DFT results

Formula & Symmetry & Method & Result \\
\hline
SrHfSi2O7 & Cmcm & r2SCAN & lowest optical phonon at the zone centre (negative if imaginary) 62.12 cm⁻¹; mean electronic relative permittivity 3.005; long-wavelength refractive index (mean over directions) 1.734 \\
Ta$_2$Mo$_3$VC$_3$ & P3m1, trigonal & r2SCAN & density of states within about 0.2 eV of the Fermi level 0.437 states/eV per atom \\